{"formula": "Cl atom at the [1-210]-axis symmetric tilt grain boundary on the (10-13) plane of hcp Ru", "case": "preferred segregation site, areal solute density 1/0.67 nm⁻²", "xc": "r2SCAN meta-GGA", "distance between the chlorine solute and its closest ruthenium neighbor [Å]": 2.35, "net atomic charge of the Cl solute (Bader) [e]": -0.53, "volume of the Voronoi polyhedron around the Cl solute [Å3]": 14.8}